Simulation summary

ThNiSn (space group F-43m), (110) surface, no spin
functional: r2SCAN
surface formation energy: 1.47 J m⁻²

CaBa3O4 (space group Amm2), (010) facet
functional: r2SCAN
surface formation energy: 0.57 J m⁻²

ZnCa2Si2O7 (space group P-42_1m), (001) facet
functional: r2SCAN
surface formation energy: 1.11 J m⁻²

Ta2Be3 (space group P-3m1), (01-11) surface
functional: r2SCAN
surface formation energy: 2.70 J m⁻²

AlNb3C2 (space group P6_3/mmc), (10-11) facet
functional: LDA
surface formation energy: 2.68 J m⁻²

Bi2PtPd (space group P-3m1), (10-10) facet
functional: r2SCAN
surface formation energy: 0.68 J m⁻²

In4PdLa (space group Cmcm), (100) facet
functional: r2SCAN
surface formation energy: 0.85 J m⁻²

Rh3Dy2Si (space group R-3m), (10-11) facet
functional: r2SCAN
surface formation energy: 1.71 J m⁻²

Sc8As4Se3 (space group C2/m), (20-1) facet
functional: r2SCAN
surface formation energy: 0.68 J m⁻²

WNb4Si3 (space group I4/mcm), (102) facet
functional: r2SCAN
surface formation energy: 2.46 J m⁻²

Zn16PdPr2 (space group R3m), (01-12) facet
functional: r2SCAN
surface formation energy: 1.24 J m⁻²

MnZnO3 (space group R3c), (01-12) facet
functional: r2SCAN
remark: may be polar
surface formation energy: 1.45 J m⁻²